Relaxed structures from a DFT study of an ordered monolayer of the sulfonic acid C10H5F17O3S (R-SO3H → RSO3* + H*, R = 1H,1H,2H,2H-perfluorodecyl, H* on a surface anion) on bare rutile GeO2(110)

They can include metastable forms, forms that only their symmetry keeps from distorting, and reference structures, such as a clean host or a free molecule. Many lattices were held, and may come from another functional. Learned potentials proposed many of the starting structures, and made any amorphous part.

A slab (20 C, 34 F, 40 Ge, 10 H, 86 O and 2 S atoms), relaxed in rev-vdW-DF2 with the first 60 atoms held:
192
Lattice="3.3333 10.0826 0 -8.2938 1.6804 0 0 0 48" pbc="T T F"
O -4.149 0.84 1
O -1.823 2.521 1
O 0.502 4.201 1
O -5.466 7.562 1
O -3.141 9.242 1
Ge -2.986 1.681 2.066
Ge -0.66 3.361 2.066
Ge 1.665 5.041 2.066
Ge -4.303 8.402 2.066
Ge -1.978 10.083 2.066
O -6.456 1.584 2.163
O 0.484 1.776 2.162
O -4.131 3.264 2.163
O -1.805 4.945 2.163
O -5.484 5.137 2.162
O 0.52 6.625 2.163
O -3.159 6.818 2.162
O -0.833 8.498 2.162
O -5.448 9.986 2.163
O 1.492 10.179 2.162
Ge -0.002 0 2.459
Ge -5.97 3.361 2.459
Ge -3.645 5.041 2.459
Ge -1.319 6.722 2.459
Ge 1.006 8.402 2.459
O -4.149 0.84 3.44
O -1.824 2.52 3.44
O 0.502 4.2 3.44
O -5.466 7.561 3.44
O -3.141 9.242 3.44
O -0.002 0 4.256
O -5.971 3.361 4.256
O -3.645 5.041 4.256
O -1.32 6.722 4.256
O 1.006 8.402 4.256
Ge -4.149 0.84 5.282
Ge -1.824 2.52 5.282
Ge 0.502 4.201 5.282
Ge -5.467 7.561 5.282
Ge -3.141 9.242 5.282
O -2.272 0.692 5.391
O 0.053 2.372 5.391
O -3.701 2.668 5.39
O -1.375 4.349 5.39
O -5.915 5.733 5.391
O 0.95 6.029 5.39
O -3.59 7.413 5.391
O -1.264 9.094 5.391
O -5.018 9.39 5.39
O -2.693 11.07 5.39
Ge -7.133 2.52 5.512
Ge -4.808 4.201 5.512
Ge -2.482 5.881 5.512
Ge -0.157 7.562 5.512
Ge 2.168 9.242 5.512
O -0.002 -0.001 6.677
O -5.971 3.36 6.677
O -3.645 5.041 6.677
O -1.32 6.721 6.677
O 1.006 8.402 6.677
O -1.822 2.519 7.281
O 0.514 4.214 7.298
O -5.471 7.561 7.302
O -3.135 9.234 7.302
O -0.83 10.914 7.29
Ge -2.999 1.671 8.461
Ge -0.644 3.368 8.475
Ge 1.668 5.043 8.533
Ge -4.304 8.401 8.504
Ge -1.985 10.079 8.529
Ge 0.001 0.002 8.64
O -6.424 1.537 8.563
O 0.45 1.823 8.55
O -4.095 3.224 8.577
Ge -5.973 3.358 8.645
O -1.779 4.89 8.565
O -5.51 5.182 8.594
O 0.554 6.586 8.589
Ge -1.322 6.716 8.628
O -3.195 6.849 8.58
O -0.858 8.543 8.592
O -5.421 9.946 8.581
O 1.456 10.223 8.572
Ge -3.644 5.039 8.661
Ge 1.01 8.404 8.656
O -1.825 2.52 9.714
O -4.129 0.864 9.763
O 0.48 4.185 9.782
O -5.454 7.565 9.766
O -3.154 9.232 9.772
O -0.005 0.039 10.512
O -5.985 3.348 10.509
O -1.338 6.687 10.492
O -3.622 5.008 10.595
O 1.032 8.416 10.575
Ge -1.82 2.518 11.513
O -1.255 9.094 11.636
Ge 0.495 4.211 11.715
O -5.924 5.75 11.709
O 0.952 6.029 11.654
Ge -5.477 7.57 11.66
Ge -3.129 9.238 11.688
Ge -0.816 10.916 11.667
O -2.665 11.049 11.695
O -2.273 0.731 11.827
O -0.001 2.405 11.837
O -3.648 2.64 11.844
Ge -4.857 4.159 11.8
Ge -2.464 5.91 11.844
O -3.618 7.428 11.795
Ge -0.194 7.531 11.76
Ge 2.236 9.269 11.807
O -5.001 9.366 11.778
Ge -7.135 2.515 11.881
O -1.39 4.301 11.866
O -5.965 3.354 12.981
O -3.648 4.991 13.049
O -1.305 6.739 12.968
O 1.009 8.39 13.05
O -4.952 11.738 13
H 0.544 9.037 13.635
O 0.665 4.379 13.74
O -5.647 7.578 13.671
O -2.988 9.314 13.691
O -0.843 10.625 13.722
H -4.098 5.365 13.857
S -6.414 6.553 14.483
H -6.209 2.048 14.625
S -1.943 9.977 14.554
O -5.532 5.509 14.963
H -0.643 6.32 14.992
H -4.8 10.643 15.105
C -6.101 1.241 15.367
O -1.389 9.076 15.53
H 1.878 6.745 15.846
F -1.053 3.908 15.855
C 1.293 5.817 15.907
C -4.107 10.856 15.935
C -0.2 6.127 15.983
F 0.233 1.383 16.112
F -2.954 6.218 16.088
H -5.398 1.564 16.15
F 1.284 10.173 16.273
H -0.323 7.049 16.57
H -3.988 9.958 16.56
C -0.974 5.017 16.665
C -8.022 1.873 16.796
H 1.643 5.24 16.773
F -3.196 4.241 17.076
C -2.448 5.38 17.056
C 2.159 9.972 17.306
F 2.089 8.644 17.661
F -0.332 4.609 17.826
F -3.781 1.502 17.904
F -7.218 2.071 17.907
F -4.079 7.921 17.996
F -4.976 5.89 18.139
F -1.218 2.037 18.318
C -2.611 6.082 18.445
C -1.607 0.751 18.539
F -1.673 7.073 18.556
C -4.029 6.722 18.663
C -3.143 0.748 18.849
F -0.276 9.55 18.772
F -2.403 5.162 19.43
F 1.766 6.031 19.352
F -0.961 0.267 19.642
F -5.178 2.867 19.7
F -2.432 10.821 20.023
C -4.387 6.976 20.167
C -3.469 1.32 20.283
F -5.188 9.224 20.269
C -5.623 7.934 20.356
C -4.964 1.758 20.465
F -2.677 2.407 20.517
F -4.667 5.775 20.749
F -3.308 7.533 20.789
F 0.098 7.45 21.075
F 0.161 10.437 21.197
F -7.188 3.574 21.313
F 1.219 4.891 21.662
C 1.934 6.049 21.721
C -5.369 2.107 21.937
F -4.354 11.59 21.883
C -6.86 2.547 22.126
C 0.942 7.195 22.103
F -4.574 3.128 22.372
F 1.609 8.323 22.42
F -5.43 7.637 22.717
F -1.846 11.103 22.74
F 0.217 6.806 23.174
F -7.027 2.941 23.409

A slab (20 C, 34 F, 40 Ge, 10 H, 86 O and 2 S atoms), relaxed in rev-vdW-DF2 with the first 60 atoms held:
192
Lattice="11.6271 8.4022 0 -3.643 5.0413 0 0 0 48" pbc="T T F"
O -1.823 2.521 1
O 0.502 4.201 1
O 2.828 5.882 1
O 5.153 7.562 1
O 7.479 9.242 1
Ge -0.66 3.361 2.066
Ge 1.665 5.041 2.066
Ge 3.99 6.722 2.066
Ge 6.316 8.402 2.066
Ge 8.641 10.083 2.066
O 0.484 1.776 2.162
O 2.81 3.457 2.162
O -1.805 4.944 2.163
O 5.135 5.137 2.162
O 0.52 6.625 2.163
O 7.46 6.818 2.162
O 2.846 8.305 2.163
O 9.786 8.498 2.162
O 5.171 9.986 2.163
O 7.497 11.666 2.163
Ge 2.324 1.68 2.459
Ge 4.649 3.361 2.459
Ge 6.975 5.041 2.459
Ge 9.3 6.722 2.459
Ge 11.625 8.402 2.459
O 0.502 4.2 3.44
O 2.827 5.881 3.44
O 5.153 7.561 3.44
O 7.478 9.242 3.44
O 9.804 10.922 3.44
O 2.323 1.68 4.256
O 4.649 3.361 4.256
O 6.974 5.041 4.256
O 9.299 6.722 4.256
O 11.625 8.402 4.256
Ge 0.501 4.2 5.282
Ge 2.827 5.881 5.282
Ge 5.152 7.561 5.282
Ge 7.478 9.242 5.282
Ge 9.803 10.922 5.282
O 0.053 2.372 5.391
O 2.378 4.053 5.391
O -1.375 4.349 5.39
O 4.704 5.733 5.391
O 0.95 6.029 5.39
O 7.029 7.413 5.391
O 3.276 7.71 5.39
O 9.355 9.094 5.391
O 5.601 9.39 5.39
O 7.926 11.07 5.39
Ge 1.161 0.84 5.512
Ge 3.486 2.52 5.512
Ge 5.811 4.201 5.512
Ge 8.137 5.881 5.512
Ge 10.462 7.562 5.512
O 2.323 1.68 6.677
O 4.649 3.36 6.677
O 6.974 5.041 6.677
O 9.3 6.721 6.677
O 11.625 8.402 6.677
O 0.516 4.216 7.292
O 2.82 5.882 7.304
O 5.152 7.566 7.307
O 7.461 9.236 7.287
O 9.799 10.925 7.273
O 0.444 1.824 8.54
Ge -0.647 3.374 8.465
Ge 1.667 5.046 8.532
Ge 3.986 6.72 8.507
Ge 6.307 8.399 8.526
Ge 8.627 10.076 8.454
O 2.782 3.503 8.594
O -1.777 4.897 8.553
Ge 6.968 5.042 8.626
O 5.097 5.176 8.565
O 0.551 6.588 8.601
O 7.435 6.866 8.583
O 2.871 8.262 8.577
O 9.75 8.542 8.571
O 5.204 9.95 8.594
O 7.524 11.624 8.58
Ge 0 0.007 8.651
Ge 2.314 1.679 8.652
Ge 4.649 3.363 8.665
Ge 9.302 6.726 8.659
O 9.803 10.921 9.699
O 0.481 4.183 9.769
O 2.844 5.89 9.774
O 5.143 7.546 9.779
O 7.499 9.255 9.752
O 0.003 0.029 10.526
O 2.268 1.663 10.512
O 6.944 5.049 10.489
O 4.656 3.38 10.59
O 9.314 6.748 10.584
Ge -1.827 2.535 11.498
Ge 7.466 9.267 11.643
O 5.602 9.39 11.647
O 2.363 4.073 11.698
Ge 0.49 4.209 11.695
Ge 2.807 5.894 11.669
O 0.947 6.027 11.651
O 7.025 7.444 11.705
Ge 5.151 7.573 11.686
O -0.008 2.401 11.831
Ge 3.418 2.482 11.761
Ge 5.84 4.238 11.837
O -1.384 4.303 11.817
O 4.673 5.768 11.847
Ge 8.094 5.856 11.772
Ge 10.509 7.621 11.819
O 3.286 7.695 11.821
O 9.339 9.156 11.81
O 7.959 11.071 11.778
Ge 1.143 0.844 11.949
O 2.346 1.698 12.994
O 6.989 5.057 12.973
O 1.007 8.351 13.041
O 11.594 8.392 13.036
O 5.663 11.721 13.03
O 7.354 9.269 13.619
O 0.601 4.337 13.707
O 2.641 5.803 13.697
H 4.243 3.779 13.808
H 8.842 7.11 13.799
O 5.363 7.76 13.805
S 1.753 4.881 14.508
S 6.571 8.311 14.495
H 0.388 6.68 15.097
O 7.47 7.318 15.055
O 2.534 3.876 15.185
H 6.979 11.195 15.155
H 4.985 9.765 15.466
C 0.973 5.962 15.693
C 5.967 9.391 15.799
H 2.966 6.806 16.019
C 6.975 10.524 16.025
F 5.172 3.838 16.081
H 7.998 10.132 16.145
F 10.413 8.364 16.167
H 0.271 5.332 16.262
C 2.041 6.612 16.586
H 5.847 8.743 16.681
F -2.969 4.179 17.003
C 1.546 7.948 17.108
C 7.315 12.741 17.236
F 0.151 2.03 17.328
C 6.664 11.32 17.283
H 2.291 5.956 17.433
F 5.309 11.506 17.46
F 6.236 5.784 17.608
F 0.264 7.834 17.594
F 3.743 8.47 17.835
C 2.431 8.542 18.245
F 7.12 10.634 18.388
C 10.767 8.602 18.505
F 9.478 9.063 18.513
C 0.107 1.435 18.556
C 5.77 4.998 18.62
F 4.415 5.171 18.713
F 1.356 0.983 18.871
F 1.662 3.726 19.016
F -1.257 3.33 19.053
F 6.787 7.704 19.246
F 2.289 7.75 19.349
C -0.313 2.52 19.617
F 7.335 12.902 19.629
F 0.208 5.673 19.789
C 6.406 5.449 19.986
F 4.084 10.142 19.982
C 0.884 3.412 20.098
C 6.299 6.985 20.299
F 4.977 7.287 20.461
F -0.852 1.907 20.709
C 0.44 4.758 20.773
F 1.634 2.695 20.985
F 5.766 4.772 20.983
F 6.734 9.732 21.055
F 2.72 5.387 21.152
F 8.425 7.419 21.284
F -0.71 4.57 21.484
C 7.093 7.428 21.585
C 1.503 5.369 21.744
F 1.145 6.637 22.045
C 6.705 8.856 22.101
F 6.866 6.538 22.594
F 5.441 8.815 22.616
F 8.887 9.64 22.754
F 1.577 4.659 22.888
C 7.636 9.432 23.217
F 7.126 10.617 23.624
F 7.691 8.594 24.275
